{"compound": "KNaLiAs", "space_group": "No. 186", "method": "Boltzmann equation in the hybrid HSE06", "relative weight of the Wigner coherence term in κ_lat at 300 K (BTE with the HSE06 hybrid functional) [%]": 5.78, "HSE06 Boltzmann-transport lattice thermal conductivity anisotropy (highest/lowest direction) at 300 K": 2.21, "κ_L along the lowest-κ direction at 300 K (HSE06, BTE) [W/(m K)]": 0.90, "average fractional linewidth Γ/ω at T = 300 K from the HSE06 phonon BTE [%]": 3.12, "directionally averaged HSE06 κ_L at 300 K [W/(m K)]": 1.63}
{"compound": "ZnGa4As4S", "space_group": "No. 160", "method": "Boltzmann equation in the hybrid HSE06", "relative weight of the Wigner coherence term in κ_lat at 300 K (BTE with the HSE06 hybrid functional) [%]": 0.90, "HSE06 Boltzmann-transport lattice thermal conductivity anisotropy (highest/lowest direction) at 300 K": 1.31, "κ_L along the lowest-κ direction at 300 K (HSE06, BTE) [W/(m K)]": 16.83, "average fractional linewidth Γ/ω at T = 300 K from the HSE06 phonon BTE [%]": 1.02, "directionally averaged HSE06 κ_L at 300 K [W/(m K)]": 20.3}
{"compound": "LiAlSi7As2", "space_group": "No. 164", "method": "Boltzmann equation in the hybrid HSE06", "relative weight of the Wigner coherence term in κ_lat at 300 K (BTE with the HSE06 hybrid functional) [%]": 1.83, "mean fractional phonon linewidth ⟨Γ/ω⟩ at T = 300 K from HSE06 [%]": 0.7}
{"compound": "SnGeSi2", "space_group": "No. 122", "method": "Boltzmann equation in the hybrid HSE06", "relative weight of the Wigner coherence term in κ_lat at 300 K (BTE with the HSE06 hybrid functional) [%]": 0.35, "HSE06 Boltzmann-transport lattice thermal conductivity anisotropy (highest/lowest direction) at 300 K": 1.12, "κ_L along the lowest-κ direction at 300 K (HSE06, BTE) [W/(m K)]": 52.78, "average fractional linewidth Γ/ω at T = 300 K from the HSE06 phonon BTE [%]": 0.18, "directionally averaged HSE06 κ_L at 300 K [W/(m K)]": 56.99}